{"formula": "Cd3Zr2", "sg": "P4/nmm", "case": "fixed Zr2Au3 cell", "xc": "DFT-PBEsol", "theoretical band-gap energy [eV]": 0.0}
{"formula": "NbSc3O", "sg": "Pm-3m", "xc": "DFT-r2SCAN", "λe-ph": 0.971, "electron MFP at 300 K [nm]": 1.829}
{"formula": "TaNbRu4Ir2", "sg": "I4/mmm", "case": "on the lattice of TaNbRu4Ni2", "xc": "SevenNet-0 (machine-learned potential)", "remark": "without LO-TO splitting", "ω_max(Γ) [1/cm]": 220}
{"formula": "SrPdAu4", "sg": "F-43m", "xc": "DFT (LDA)", "remark": "doubtful: it includes the strain energy of another functional's geometry", "formation energy from the elements [eV/atom]": -0.4}